TM predicts that the (110) surface of Ti2VCN2 (space group I4/mmm) (8.3 Å film) has a vacuum work function of 3.31 eV.
DFT-PBEsol gives a (010) slab of orthorhombic YSc2CuAl3Ge2 (space group Amm2, #38) (thickness t = 5.9 Å) a vacuum work function of 3.59 eV.
HISS predicts that a two-dimensional crystal of hexagonal TeAsCl (space group P63mc, #186) (3-layer stack) (remark: doubtful) has a vacuum work function of 8.13 eV.
DFT-HSE06 gives a (100) slab of tetragonal Pd7CuP2 (space group I4/mmm, #139) (thickness t = 3.9 Å) (remark: doubtful) a vacuum work function of 4.68 eV.
DFT-HSE06 predicts that a (10-10) film of La3RuIn (about 13 Å thick (on the ordered crystal's own axes), with Lu for the outermost La) has a vacuum work function of 3.17 eV.
DFT (LDA) gives a (10-10) slab of hexagonal Y3CuAl3Ge2 (space group P-62m, #189) (thickness t = 6.0 Å) a vacuum work function of 3.36 eV.
GAM gives the (111) surface of Mg2Sc6N (space group Fm-3m) (20.9 Å film) a vacuum work function of 3.89 eV.
DFT-r2SCAN predicts that a (110) slab of cubic LiNi2Si (space group Fm-3m, #225) (thickness t = 3.9 Å) has a vacuum work function of 3.82 eV.
DFT-PBEsol gives a (010) slab of orthorhombic YScSb2 (space group Pmmn, #59) (thickness t = 12.0 Å) a vacuum work function of 4.20 eV.
DFT-HSE06 gives a (101) slab of tetragonal Ti4IrRh (space group P4/mmm, #123) (thickness t = 5.8 Å) a vacuum work function of 3.27 eV.
DFT (LDA) predicts that a (001) slab of orthorhombic YNi2Zn (space group Pmma, #51) (thickness t = 13.0 Å) has a vacuum work function of 3.67 eV.
DFT-PBEsol predicts that a (001) slab of cubic Nb4GeSe8 (space group F-43m, #216) (thickness t = 10.4 Å) has a vacuum work function of 4.73 eV.